| Crystal | Symmetry | Method | Remark | Result |
|---|---|---|---|---|
| Bi2CuPdO6 | P21/c | r2SCAN shifted to the HSE06 gap | - | refractive index at 589 nm (at 48° from c) 3.14; refractive index at 589 nm (along b) 4.11; refractive index at 589 nm (at 15° from a) 4.44 |
| HfGe(BO3)2 | R-3 | DFT (r2SCAN) | - | quadrupole coupling size (Hf) 564 MHz; highest NQR line (Hf) 121 MHz; field gradient Vzz (B) 2.71 ×10²¹ V/m²; field gradient's asymmetry (B) 0.00; quadrupole coupling size (B) 2.66 MHz; highest NQR line (B) 1.33 MHz |
| LaRh2Ge2 | I4/mmm | DFT (r2SCAN) | - | mean Bader basin volume (La) 21.2 Å³; mean Bader basin volume (Rh) 18.8 Å³; mean Bader basin volume (Ge) 17.3 Å³ |
| SrZnSnF6 | P312 | r2SCAN shifted to the HSE06 gap | - | onset of direct absorption at 1 per μm 5.08 eV; theoretical onset above band gap 0.32 eV; onset of direct absorption at 10 per μm 5.21 eV; direct absorption at 589 nm 0.00 per μm; efficiency of an ideal solar cell 0.5 μm thick by direct absorption 0.0 % |
| Zr2InC MAX phase | P63/mmc | DFT (r2SCAN) | - | mean Bader basin volume (Zr) 14.6 Å³; mean Bader basin volume (In) 29.3 Å³; mean Bader basin volume (C) 15.0 Å³ |
| Rh(SO4)F | P-1 | DFT (r2SCAN) | - | elastic constant (C11) 101 GPa; elastic constant (C12) 40.9 GPa; elastic constant (C13) 36.9 GPa; elastic constant (C22) 154 GPa; elastic constant (C23) 58.8 GPa; elastic constant (C33) 129 GPa |
| Bi4Se5S | C2/m | r2SCAN+rVV10 | - | distance to the next valence band 0.00 eV |
| Y4Ni3Rh | Pmm2 | DFT (r2SCAN) | - | unscreened plasma energy of free electrons 3.73 eV; least unscreened plasma energy over polarisations 2.55 eV; lowest plasmon 9.08 eV; plasmonic quality −ε1/ε2 at 633 nm 0.24; sunlight absorbed by an opaque piece 41 %; daylight through a 10 nm film 23 % |
| Sc2(SO4)3 | R-3c | r2SCAN shifted to the HSE06 gap | - | refractive index at long wavelengths 1.59; electronic permittivity 2.52; refractive index at 589 nm 1.60; birefringence at long wavelengths 0.005; birefringence at 589 nm 0.005; Abbe number 53 |
| Ba2NiWO6 | Fm-3m | r2SCAN+U | - | field gradient's asymmetry (W) 0.00; field gradient Vzz (O) 3.79 ×10²¹ V/m²; field gradient's asymmetry (O) 0.00; quadrupole coupling size (O) 2.35 MHz; highest NQR line (O) 0.704 MHz |
| Sc7Rh2S2 | Imm2 | DFT (r2SCAN) | - | states at the Fermi level 0.63 per eV per atom |
| TbWB4 | Pbam | GW (G₀W₀@HSE06) | 4f levels left out | theoretical least direct gap 0.57 eV; quasiparticle weight at valence top 0.78; quasiparticle weight at conduction bottom 0.79 |